## Zr2Ti2NbWN6 in P3m1, 1 + 1 superlattice
PET-MAD-S 1.6 (machine-learned potential) results
formation energy: -1.46 eV/atom

## hexagonal ordered Ba0.5Sr0.5PtAs in P-6m2, 4 + 4 superlattice
LDA results
formation energy: -1.00 eV/atom

## Co3Ni in Imm2
PBEsol results
formation energy: 0.00 eV/atom

## trigonal ordered NiSe0.5S0.5 in P-3m1, 2 + 2 superlattice
PBE results
formation energy: -0.24 eV/atom

## tetragonal Ni2GeAl in P4/mmm
PBE results
formation energy: -0.37 eV/atom

## trigonal TaNbCN in P321, 1 + 1 superlattice
PBEsol results
formation energy: -0.78 eV/atom

## rhombohedral AgSn in R-3m
PBEsol results
formation energy: 0.02 eV/atom

## monoclinic ordered ZrGe0.5Si0.5O4 in Pm
SevenNet-0 (machine-learned potential) results
formation energy: -2.63 eV/atom

## δ-titanium(III) nitride
vdW-DF-C09 results
remark: doubtful: it includes the strain energy of another functional's geometry
formation energy: -2.25 eV/atom
observed: formation enthalpy -336.6 kJ/mol, or -1.744 eV/atom (NaCl type)

## orthorhombic MoGeSi in Cmmm
PET-OMat-S (machine-learned potential) results
formation energy: -0.27 eV/atom

## tetragonal thorium nitride bromide in P4/nmm
PET-MAD-S 1.6 (machine-learned potential) results
formation energy: -2.31 eV/atom

## hexagonal TaInS2 in P-6m2
rSCAN results
remark: doubtful: it includes the strain energy of another functional's geometry
formation energy: -1.04 eV/atom